* wurtzite-structured ZnO(10-10) with no adsorbates, reaction AlMe2(OiPr) → AlMe(OiPr)* + Me* (dissociative adsorption), surface cell area 1.34 nm²: RPBE//r2SCAN+rVV10 (remark: r2SCAN+rVV10 missed its lab check on barriers) activation energy from the adsorbed state 0.16 eV, ΔE‡ measured from the infinitely separated reactants -1.28 eV, reverse barrier 0.68 eV